{"compound": "cubic GaBaO₃", "space_group": "Pm-3m", "method": "DFT-PBEsol", "formation energy [eV per atom]": -2.01}